When gaseous As(vinyl)3 (name: trivinylarsine) is calculated with G0W0@ωB97X-D3(BJ)//ωB97X-D3(BJ), the binding energy of occupied level 7, counted from the highest, with levels of like energy grouped is 14.0 eV, the binding energy of occupied level 8, counted from the highest, with levels of like energy grouped is 14.3 eV, the binding energy of occupied level 9, counted from the highest, with levels of like energy grouped is 15.2 eV, the binding energy of occupied level 10, counted from the highest, with levels of like energy grouped is 15.8 eV, the binding energy of occupied level 11, counted from the highest, with levels of like energy grouped is 17.5 eV and the binding energy of occupied level 12, counted from the highest, with levels of like energy grouped is 18.8 eV.
We ran G0W0@ωB97X-D3(BJ)//ωB97X-D3(BJ) on gaseous ClCO (name: chloroformyl radical) (remark: not checked against measurements) and found that its binding energy of occupied level 7, counted from the highest, with levels of like energy grouped is 17.6 eV, its binding energy of occupied level 8, counted from the highest, with levels of like energy grouped is 19.2 eV, its binding energy of occupied level 9, counted from the highest, with levels of like energy grouped is 19.8 eV, its binding energy of occupied level 10, counted from the highest, with levels of like energy grouped is 26.9 eV and its binding energy of occupied level 11, counted from the highest, with levels of like energy grouped is 35.1 eV.
When gaseous MoCpH2 (name: (cyclopentadienyl)dihydridomolybdenum) is calculated with G0W0@ωB97X-D3(BJ)//ωB97X-D3(BJ) (remark: not checked against measurements), the binding energy of occupied level 7, counted from the highest, with levels of like energy grouped is 10.1 eV, the binding energy of occupied level 8, counted from the highest, with levels of like energy grouped is 10.6 eV, the binding energy of occupied level 9, counted from the highest, with levels of like energy grouped is 11.0 eV, the binding energy of occupied level 10, counted from the highest, with levels of like energy grouped is 13.9 eV, the binding energy of occupied level 11, counted from the highest, with levels of like energy grouped is 14.1 eV and the binding energy of occupied level 12, counted from the highest, with levels of like energy grouped is 14.6 eV.
We ran G0W0@ωB97X-D3(BJ)//ωB97X-D3(BJ) on gaseous ZrF(NH2) (name: amidofluorozirconium) (remark: not checked against measurements; a ground state's spin is unsure) and found that its binding energy of occupied level 7, counted from the highest, with levels of like energy grouped is 16.3 eV, its binding energy of occupied level 8, counted from the highest, with levels of like energy grouped is 25.8 eV, its binding energy of occupied level 9, counted from the highest, with levels of like energy grouped is 33.8 eV, its binding energy of occupied level 10, counted from the highest, with levels of like energy grouped is 36.2 eV, its binding energy of occupied level 11, counted from the highest, with levels of like energy grouped is 37.3 eV and its binding energy of occupied level 12, counted from the highest, with levels of like energy grouped is 38.0 eV.
We ran G0W0@ωB97X-D3(BJ)//ωB97X-D3(BJ) on gaseous Rh(Me-amd)(CO) (name: carbonyl(N,N'-dimethylacetamidinato)rhodium) (remark: not checked against measurements) and found that its binding energy of occupied level 7, counted from the highest, with levels of like energy grouped is 12.0 eV, its binding energy of occupied level 8, counted from the highest, with levels of like energy grouped is 13.7 eV, its binding energy of occupied level 9, counted from the highest, with levels of like energy grouped is 14.2 eV, its binding energy of occupied level 10, counted from the highest, with levels of like energy grouped is 14.5 eV, its binding energy of occupied level 11, counted from the highest, with levels of like energy grouped is 14.9 eV and its binding energy of occupied level 12, counted from the highest, with levels of like energy grouped is 15.0 eV.
When gaseous Zn(nBu) (name: butylzinc) is calculated with G0W0@ωB97X-D3(BJ)//ωB97X-D3(BJ) (remark: not checked against measurements), the binding energy of occupied level 7, counted from the highest, with levels of like energy grouped is 14.0 eV, the binding energy of occupied level 8, counted from the highest, with levels of like energy grouped is 15.6 eV, the binding energy of occupied level 9, counted from the highest, with levels of like energy grouped is 16.4 eV, the binding energy of occupied level 10, counted from the highest, with levels of like energy grouped is 16.5 eV, the binding energy of occupied level 11, counted from the highest, with levels of like energy grouped is 16.5 eV and the binding energy of occupied level 12, counted from the highest, with levels of like energy grouped is 18.7 eV.
We ran G0W0@ωB97X-D3(BJ)//ωB97X-D3(BJ) on gaseous NbH2 (name: niobium dihydride) (remark: not checked against measurements) and found that its binding energy of occupied level 7, counted from the highest, with levels of like energy grouped is 39.1 eV.
When gaseous GeH3(OH) (name: hydroxygermane) is calculated with G0W0@ωB97X-D3(BJ)//ωB97X-D3(BJ) (remark: not checked against measurements), the binding energy of occupied level 7, counted from the highest, with levels of like energy grouped is 30.8 eV.
When gaseous Ta(NtBu)(NH2)2 (name: diamido(tert-butylimido)tantalum) is calculated with G0W0@ωB97X-D3(BJ)//ωB97X-D3(BJ) (remark: not checked against measurements), the binding energy of occupied level 7, counted from the highest, with levels of like energy grouped is 11.9 eV, the binding energy of occupied level 8, counted from the highest, with levels of like energy grouped is 12.8 eV, the binding energy of occupied level 9, counted from the highest, with levels of like energy grouped is 13.0 eV, the binding energy of occupied level 10, counted from the highest, with levels of like energy grouped is 13.5 eV, the binding energy of occupied level 11, counted from the highest, with levels of like energy grouped is 14.0 eV and the binding energy of occupied level 12, counted from the highest, with levels of like energy grouped is 14.8 eV.
We ran G0W0@ωB97X-D3(BJ)//ωB97X-D3(BJ) on gaseous La(NEtMe)2(OH) (name: bis(ethylmethylamido)(hydroxo)lanthanum) (remark: not checked against measurements) and found that its binding energy of occupied level 7, counted from the highest, with levels of like energy grouped is 12.3 eV, its binding energy of occupied level 8, counted from the highest, with levels of like energy grouped is 13.2 eV, its binding energy of occupied level 9, counted from the highest, with levels of like energy grouped is 14.1 eV, its binding energy of occupied level 10, counted from the highest, with levels of like energy grouped is 14.2 eV, its binding energy of occupied level 11, counted from the highest, with levels of like energy grouped is 14.4 eV and its binding energy of occupied level 12, counted from the highest, with levels of like energy grouped is 15.1 eV.
We ran G0W0@ωB97X-D3(BJ)//ωB97X-D3(BJ) on gaseous NHEt (name: ethylaminyl radical) (remark: not checked against measurements) and found that its binding energy of occupied level 7, counted from the highest, with levels of like energy grouped is 15.9 eV, its binding energy of occupied level 8, counted from the highest, with levels of like energy grouped is 16.4 eV, its binding energy of occupied level 9, counted from the highest, with levels of like energy grouped is 16.6 eV, its binding energy of occupied level 10, counted from the highest, with levels of like energy grouped is 20.1 eV, its binding energy of occupied level 11, counted from the highest, with levels of like energy grouped is 23.7 eV and its binding energy of occupied level 12, counted from the highest, with levels of like energy grouped is 27.1 eV.
When gaseous FeH(CO)3 (name: tricarbonylhydridoiron) is calculated with G0W0@ωB97X-D3(BJ)//ωB97X-D3(BJ) (remark: not checked against measurements), the binding energy of occupied level 7, counted from the highest, with levels of like energy grouped is 10.5 eV, the binding energy of occupied level 8, counted from the highest, with levels of like energy grouped is 10.5 eV, the binding energy of occupied level 9, counted from the highest, with levels of like energy grouped is 14.7 eV, the binding energy of occupied level 10, counted from the highest, with levels of like energy grouped is 15.0 eV, the binding energy of occupied level 11, counted from the highest, with levels of like energy grouped is 16.1 eV and the binding energy of occupied level 12, counted from the highest, with levels of like energy grouped is 16.3 eV.
When gaseous Si(CH2Ph)F3 (name: (benzyl)trifluorosilane) is calculated with G0W0@ωB97X-D3(BJ)//ωB97X-D3(BJ), the binding energy of occupied level 7, counted from the highest, with levels of like energy grouped is 14.6 eV, the binding energy of occupied level 8, counted from the highest, with levels of like energy grouped is 14.7 eV, the binding energy of occupied level 9, counted from the highest, with levels of like energy grouped is 15.4 eV, the binding energy of occupied level 10, counted from the highest, with levels of like energy grouped is 15.8 eV, the binding energy of occupied level 11, counted from the highest, with levels of like energy grouped is 16.1 eV and the binding energy of occupied level 12, counted from the highest, with levels of like energy grouped is 16.3 eV.
We ran G0W0@ωB97X-D3(BJ)//ωB97X-D3(BJ) on gaseous CFBrI2 (name: bromofluorodiiodomethane) and found that its binding energy of occupied level 7, counted from the highest, with levels of like energy grouped is 13.1 eV, its binding energy of occupied level 8, counted from the highest, with levels of like energy grouped is 13.3 eV, its binding energy of occupied level 9, counted from the highest, with levels of like energy grouped is 16.9 eV and its binding energy of occupied level 10, counted from the highest, with levels of like energy grouped is 17.4 eV.
When gaseous Mo(CO)(NH3) (name: ammine(carbonyl)molybdenum) is calculated with G0W0@ωB97X-D3(BJ)//ωB97X-D3(BJ) (remark: not checked against measurements), the binding energy of occupied level 7, counted from the highest, with levels of like energy grouped is 13.2 eV, the binding energy of occupied level 8, counted from the highest, with levels of like energy grouped is 13.6 eV, the binding energy of occupied level 9, counted from the highest, with levels of like energy grouped is 13.9 eV, the binding energy of occupied level 10, counted from the highest, with levels of like energy grouped is 14.3 eV, the binding energy of occupied level 11, counted from the highest, with levels of like energy grouped is 16.8 eV and the binding energy of occupied level 12, counted from the highest, with levels of like energy grouped is 18.4 eV.
We ran G0W0@ωB97X-D3(BJ)//ωB97X-D3(BJ) on gaseous BF2(OH) (name: difluoro(hydroxy)borane) and found that its binding energy of occupied level 7, counted from the highest, with levels of like energy grouped is 19.0 eV and its binding energy of occupied level 8, counted from the highest, with levels of like energy grouped is 19.9 eV.
When gaseous FeCp(CO) (name: carbonyl(cyclopentadienyl)iron) is calculated with G0W0@ωB97X-D3(BJ)//ωB97X-D3(BJ) (remark: not checked against measurements), the binding energy of occupied level 7, counted from the highest, with levels of like energy grouped is 9.3 eV, the binding energy of occupied level 8, counted from the highest, with levels of like energy grouped is 9.5 eV, the binding energy of occupied level 9, counted from the highest, with levels of like energy grouped is 9.8 eV, the binding energy of occupied level 10, counted from the highest, with levels of like energy grouped is 10.5 eV, the binding energy of occupied level 11, counted from the highest, with levels of like energy grouped is 10.7 eV and the binding energy of occupied level 12, counted from the highest, with levels of like energy grouped is 13.0 eV.
We ran G0W0@ωB97X-D3(BJ)//ωB97X-D3(BJ) on gaseous In(O2CH)2 (name: bis(formato)indium) (remark: not checked against measurements) and found that its binding energy of occupied level 7, counted from the highest, with levels of like energy grouped is 14.2 eV, its binding energy of occupied level 8, counted from the highest, with levels of like energy grouped is 15.5 eV, its binding energy of occupied level 9, counted from the highest, with levels of like energy grouped is 15.6 eV, its binding energy of occupied level 10, counted from the highest, with levels of like energy grouped is 16.0 eV, its binding energy of occupied level 11, counted from the highest, with levels of like energy grouped is 16.4 eV and its binding energy of occupied level 12, counted from the highest, with levels of like energy grouped is 17.2 eV.
When gaseous C2HCl3 (name: trichloroethylene) is calculated with G0W0@ωB97X-D3(BJ)//ωB97X-D3(BJ), the binding energy of occupied level 7, counted from the highest, with levels of like energy grouped is 14.9 eV, the binding energy of occupied level 8, counted from the highest, with levels of like energy grouped is 16.5 eV, the binding energy of occupied level 9, counted from the highest, with levels of like energy grouped is 17.2 eV and the binding energy of occupied level 10, counted from the highest, with levels of like energy grouped is 19.1 eV.
When gaseous Ti(C5Me5) (name: (pentamethylcyclopentadienyl)titanium) is calculated with G0W0@ωB97X-D3(BJ)//ωB97X-D3(BJ) (remark: not checked against measurements; a ground state's spin is unsure), the binding energy of occupied level 7, counted from the highest, with levels of like energy grouped is 12.6 eV, the binding energy of occupied level 8, counted from the highest, with levels of like energy grouped is 13.4 eV, the binding energy of occupied level 9, counted from the highest, with levels of like energy grouped is 14.0 eV, the binding energy of occupied level 10, counted from the highest, with levels of like energy grouped is 14.6 eV, the binding energy of occupied level 11, counted from the highest, with levels of like energy grouped is 14.8 eV and the binding energy of occupied level 12, counted from the highest, with levels of like energy grouped is 15.2 eV.
When gaseous Ta(NtBu)F (name: (tert-butylimido)fluorotantalum) is calculated with G0W0@ωB97X-D3(BJ)//ωB97X-D3(BJ) (remark: not checked against measurements; spin-contaminated), the binding energy of occupied level 7, counted from the highest, with levels of like energy grouped is 14.9 eV, the binding energy of occupied level 8, counted from the highest, with levels of like energy grouped is 15.0 eV, the binding energy of occupied level 9, counted from the highest, with levels of like energy grouped is 15.3 eV, the binding energy of occupied level 10, counted from the highest, with levels of like energy grouped is 15.3 eV, the binding energy of occupied level 11, counted from the highest, with levels of like energy grouped is 15.6 eV and the binding energy of occupied level 12, counted from the highest, with levels of like energy grouped is 15.9 eV.
We ran G0W0@ωB97X-D3(BJ)//ωB97X-D3(BJ) on gaseous RuH2F (name: fluorodihydridoruthenium) (remark: not checked against measurements; a species has a lower, rearranged form) and found that its binding energy of occupied level 7, counted from the highest, with levels of like energy grouped is 12.2 eV, its binding energy of occupied level 8, counted from the highest, with levels of like energy grouped is 12.7 eV, its binding energy of occupied level 9, counted from the highest, with levels of like energy grouped is 14.0 eV, its binding energy of occupied level 10, counted from the highest, with levels of like energy grouped is 14.5 eV, its binding energy of occupied level 11, counted from the highest, with levels of like energy grouped is 15.1 eV and its binding energy of occupied level 12, counted from the highest, with levels of like energy grouped is 34.9 eV.
When gaseous WF3Cl2 (name: dichlorotrifluorotungsten) is calculated with G0W0@ωB97X-D3(BJ)//ωB97X-D3(BJ) (remark: not checked against measurements), the binding energy of occupied level 7, counted from the highest, with levels of like energy grouped is 13.8 eV, the binding energy of occupied level 8, counted from the highest, with levels of like energy grouped is 14.8 eV, the binding energy of occupied level 9, counted from the highest, with levels of like energy grouped is 14.8 eV, the binding energy of occupied level 10, counted from the highest, with levels of like energy grouped is 15.3 eV, the binding energy of occupied level 11, counted from the highest, with levels of like energy grouped is 15.7 eV and the binding energy of occupied level 12, counted from the highest, with levels of like energy grouped is 16.6 eV.
When gaseous WHEt5 (name: pentaethylhydridotungsten) is calculated with G0W0@ωB97X-D3(BJ)//ωB97X-D3(BJ) (remark: not checked against measurements), the binding energy of occupied level 7, counted from the highest, with levels of like energy grouped is 11.9 eV, the binding energy of occupied level 8, counted from the highest, with levels of like energy grouped is 12.3 eV, the binding energy of occupied level 9, counted from the highest, with levels of like energy grouped is 12.6 eV, the binding energy of occupied level 10, counted from the highest, with levels of like energy grouped is 12.9 eV, the binding energy of occupied level 11, counted from the highest, with levels of like energy grouped is 13.8 eV and the binding energy of occupied level 12, counted from the highest, with levels of like energy grouped is 14.1 eV.
We ran G0W0@ωB97X-D3(BJ)//ωB97X-D3(BJ) on gaseous Ir(chd) (name: (1,3-cyclohexadiene)iridium) (remark: not checked against measurements) and found that its binding energy of occupied level 7, counted from the highest, with levels of like energy grouped is 9.4 eV, its binding energy of occupied level 8, counted from the highest, with levels of like energy grouped is 9.7 eV, its binding energy of occupied level 9, counted from the highest, with levels of like energy grouped is 10.1 eV, its binding energy of occupied level 10, counted from the highest, with levels of like energy grouped is 11.5 eV, its binding energy of occupied level 11, counted from the highest, with levels of like energy grouped is 12.3 eV and its binding energy of occupied level 12, counted from the highest, with levels of like energy grouped is 12.3 eV.
We ran G0W0@ωB97X-D3(BJ)//ωB97X-D3(BJ) on gaseous HfCp2Me2 (name: bis(cyclopentadienyl)dimethylhafnium) (remark: not checked against measurements) and found that its binding energy of occupied level 7, counted from the highest, with levels of like energy grouped is 13.2 eV, its binding energy of occupied level 8, counted from the highest, with levels of like energy grouped is 13.3 eV, its binding energy of occupied level 9, counted from the highest, with levels of like energy grouped is 13.9 eV, its binding energy of occupied level 10, counted from the highest, with levels of like energy grouped is 14.0 eV, its binding energy of occupied level 11, counted from the highest, with levels of like energy grouped is 17.6 eV and its binding energy of occupied level 12, counted from the highest, with levels of like energy grouped is 18.1 eV.
When gaseous AsO2F (name: fluorodioxoarsenic) is calculated with G0W0@ωB97X-D3(BJ)//ωB97X-D3(BJ) (remark: not checked against measurements), the binding energy of occupied level 7, counted from the highest, with levels of like energy grouped is 20.8 eV, the binding energy of occupied level 8, counted from the highest, with levels of like energy grouped is 30.8 eV, the binding energy of occupied level 9, counted from the highest, with levels of like energy grouped is 31.9 eV and the binding energy of occupied level 10, counted from the highest, with levels of like energy grouped is 38.6 eV.
When gaseous CoCp(N2) (name: (cyclopentadienyl)(dinitrogen)cobalt) is calculated with G0W0@ωB97X-D3(BJ)//ωB97X-D3(BJ) (remark: not checked against measurements), the binding energy of occupied level 7, counted from the highest, with levels of like energy grouped is 8.8 eV, the binding energy of occupied level 8, counted from the highest, with levels of like energy grouped is 8.9 eV, the binding energy of occupied level 9, counted from the highest, with levels of like energy grouped is 10.0 eV, the binding energy of occupied level 10, counted from the highest, with levels of like energy grouped is 10.3 eV, the binding energy of occupied level 11, counted from the highest, with levels of like energy grouped is 12.8 eV and the binding energy of occupied level 12, counted from the highest, with levels of like energy grouped is 13.0 eV.
We ran G0W0@ωB97X-D3(BJ)//ωB97X-D3(BJ) on gaseous CoClBr2 (name: dibromochlorocobalt) (remark: not checked against measurements) and found that its binding energy of occupied level 7, counted from the highest, with levels of like energy grouped is 11.6 eV, its binding energy of occupied level 8, counted from the highest, with levels of like energy grouped is 11.7 eV, its binding energy of occupied level 9, counted from the highest, with levels of like energy grouped is 12.2 eV, its binding energy of occupied level 10, counted from the highest, with levels of like energy grouped is 12.2 eV, its binding energy of occupied level 11, counted from the highest, with levels of like energy grouped is 12.2 eV and its binding energy of occupied level 12, counted from the highest, with levels of like energy grouped is 12.4 eV.
When gaseous SnCl2(OtBu) (name: (tert-butoxo)dichlorotin) is calculated with G0W0@ωB97X-D3(BJ)//ωB97X-D3(BJ) (remark: not checked against measurements), the binding energy of occupied level 7, counted from the highest, with levels of like energy grouped is 12.0 eV, the binding energy of occupied level 8, counted from the highest, with levels of like energy grouped is 12.1 eV, the binding energy of occupied level 9, counted from the highest, with levels of like energy grouped is 12.4 eV, the binding energy of occupied level 10, counted from the highest, with levels of like energy grouped is 12.8 eV, the binding energy of occupied level 11, counted from the highest, with levels of like energy grouped is 12.9 eV and the binding energy of occupied level 12, counted from the highest, with levels of like energy grouped is 13.3 eV.
We ran G0W0@ωB97X-D3(BJ)//ωB97X-D3(BJ) on gaseous WOCl4(NCMe) (name: (acetonitrile)tetrachlorooxotungsten) (remark: not checked against measurements) and found that its binding energy of occupied level 7, counted from the highest, with levels of like energy grouped is 13.5 eV, its binding energy of occupied level 8, counted from the highest, with levels of like energy grouped is 13.9 eV, its binding energy of occupied level 9, counted from the highest, with levels of like energy grouped is 14.2 eV, its binding energy of occupied level 10, counted from the highest, with levels of like energy grouped is 14.6 eV, its binding energy of occupied level 11, counted from the highest, with levels of like energy grouped is 14.7 eV and its binding energy of occupied level 12, counted from the highest, with levels of like energy grouped is 16.9 eV.
We ran G0W0@ωB97X-D3(BJ)//ωB97X-D3(BJ) on gaseous P(SMe)3 (name: tris(methanethiolato)phosphine) and found that its binding energy of occupied level 7, counted from the highest, with levels of like energy grouped is 12.6 eV, its binding energy of occupied level 8, counted from the highest, with levels of like energy grouped is 14.0 eV, its binding energy of occupied level 9, counted from the highest, with levels of like energy grouped is 14.7 eV, its binding energy of occupied level 10, counted from the highest, with levels of like energy grouped is 15.2 eV and its binding energy of occupied level 11, counted from the highest, with levels of like energy grouped is 17.2 eV.